DFT results

[MACE-MPA-0 (machine-learned potential)] YSc3In2P6 [C2/m]: E_form = -0.90 eV/atom
[SevenNet-l3i5 (machine-learned potential)] rhombohedral MgSnAs2 [No. 160]: E_form = -0.28 eV/atom
[r2SCAN+rVV10] rhombohedral Y4AgHg2In (11-20) surface [No. 166], 12.9 Å thick film (remark: doubtful: it includes the strain energy of another functional's geometry): γ_surf = 1.16 J m⁻²
[DFT (LDA)] TaNb3 [Fm-3m], (110) surface, 6.9 Å film: work function Φ = 5.18 eV